Calculated properties

PBE gives rhombohedral Cd2BiTaO6 (#148) (-3% biaxial strain in the (0001) plane) a lattice constant a of 5.646 Å, a lattice constant c of 15.02 Å, a density of 8.541 g/cm³, a mean distance to the nearest neighbour of 2.070 Å, a shortest distance from Bi to its first shell of neighbours of 2.344 Å and a longest distance from Bi to its first shell of neighbours of 2.344 Å. r2SCAN gives tetragonal ordered HgS0.5Te0.5 (#115) (-0.5% biaxial strain in the (001) plane) a lattice constant a of 4.411 Å, a lattice constant c of 6.270 Å, a density of 7.634 g/cm³, a mean distance to the nearest neighbour of 2.660 Å, a shortest distance from S to its first shell of neighbours of 2.610 Å and a longest distance from S to its first shell of neighbours of 2.610 Å. r2SCAN predicts that orthorhombic Be2ZnF6 (#21) (+2.4% biaxial strain in the (001) plane) has a lattice constant a of 5.120 Å, a lattice constant b of 9.585 Å, a lattice constant c of 5.508 Å, a density of 2.425 g/cm³, a mean distance to the nearest neighbour of 1.587 Å and a shortest distance from Be to its first shell of neighbours of 1.545 Å. PBEsol predicts that Ta3CN2 (Amm2) (-2.4% biaxial strain in the (001) plane) has a lattice constant a of 2.842 Å, a lattice constant b of 8.933 Å, a lattice constant c of 5.267 Å, a density of 14.47 g/cm³, a mean distance to the nearest neighbour of 2.071 Å and a shortest distance from C to its first shell of neighbours of 2.079 Å. PBE predicts that Tl2ZnZrS4 (C2/m) (+1% biaxial strain in the (001) plane) has a lattice constant a of 15.18 Å, a lattice constant b of 3.750 Å, a lattice constant c of 6.785 Å, a density of 5.999 g/cm³, a mean distance to the nearest neighbour of 2.658 Å and a shortest distance from Tl to its first shell of neighbours of 3.006 Å. rev-vdW-DF2 gives trigonal WSeTe (#156) (-2.4% biaxial strain in the (0001) plane) a lattice constant a of 3.336 Å, a lattice constant c of 27.69 Å, a density of 9.717 g/cm³, a mean distance to the nearest neighbour of 2.611 Å, a shortest distance from W to its first shell of neighbours of 2.537 Å and a longest distance from W to its first shell of neighbours of 2.714 Å. r2SCAN gives Ta2NbW2C5 (C2/m) (-0.75% uniaxial strain along [001]) a lattice constant a of 10.41 Å, a lattice constant b of 3.133 Å, a lattice constant c of 7.608 Å, a density of 13.50 g/cm³, a mean distance to the nearest neighbour of 2.178 Å and a shortest distance from W to its first shell of neighbours of 2.143 Å. PBEsol gives IrCoGe (P63/mmc) (at 12 GPa) a lattice constant a of 3.983 Å, a lattice constant c of 5.286 Å, a density of 14.81 g/cm³, a mean distance to the nearest neighbour of 2.414 Å, a shortest distance from Co to its first shell of neighbours of 2.300 Å and a longest distance from Co to its first shell of neighbours of 2.300 Å. PBEsol gives hexagonal Nb4InC3 (#194) a lattice constant a of 3.140 Å, a lattice constant c of 24.75 Å, a density of 8.213 g/cm³, a mean distance to the nearest neighbour of 2.289 Å, a shortest distance from C to its first shell of neighbours of 2.150 Å and a longest distance from C to its first shell of neighbours of 2.245 Å. PBEsol gives rhombohedral Ti4FeIr2Co (#166) a lattice constant a of 4.269 Å, a lattice constant c of 20.92 Å, a density of 10.42 g/cm³ and a mean distance to the nearest neighbour of 2.607 Å. r2SCAN gives orthorhombic ordered Hf0.25Zr0.75O2 (#38) (+0.5% biaxial strain in the (010) plane) a lattice constant a of 3.611 Å, a lattice constant b of 7.156 Å, a lattice constant c of 10.48 Å, a density of 7.116 g/cm³, a mean distance to the nearest neighbour of 2.066 Å and a shortest distance from O to its first shell of neighbours of 2.054 Å. PBE predicts that Ta2O5 (I4/mmm) (at 4.5 GPa) has a lattice constant a of 5.271 Å, a lattice constant c of 9.421 Å, a density of 5.606 g/cm³, a mean distance to the nearest neighbour of 1.904 Å, a shortest distance from Ta to its first shell of neighbours of 1.876 Å and a longest distance from Ta to its first shell of neighbours of 1.924 Å. In experiments on Ta2O5 (phase not stated) at ambient pressure, the density is 8.2 g/cm³ (printed as specific gravity). PBE gives orthorhombic ordered Hf0.5Ti0.5S2 (#65) a lattice constant a of 8.445 Å, a lattice constant b of 8.519 Å, a lattice constant c of 3.570 Å, a density of 4.585 g/cm³, a mean distance to the nearest neighbour of 2.450 Å and a shortest distance from Ti to its first shell of neighbours of 2.405 Å. PBEsol gives monoclinic ordered Ge0.25Si0.75O2 (#5) (at 12 GPa) a lattice constant a of 6.446 Å, a lattice constant b of 6.397 Å, a lattice constant c of 6.156 Å, a density of 3.728 g/cm³, a mean distance to the nearest neighbour of 1.625 Å and a shortest distance from Si to its first shell of neighbours of 1.611 Å. PBEsol gives trigonal Cu2AuIn2 (#156) a lattice constant a of 4.374 Å, a lattice constant c of 5.281 Å, a density of 10.51 g/cm³, a mean distance to the nearest neighbour of 2.588 Å, a shortest distance from In to its first shell of neighbours of 2.534 Å and a longest distance from In to its first shell of neighbours of 2.965 Å. PBEsol gives tetragonal ordered W0.75Mo0.25O3 (#107) (at 12 GPa) a lattice constant a of 7.409 Å, a lattice constant c of 7.660 Å, a density of 6.630 g/cm³, a mean distance to the nearest neighbour of 1.810 Å, a shortest distance from Mo to its first shell of neighbours of 1.730 Å and a longest distance from Mo to its first shell of neighbours of 1.863 Å.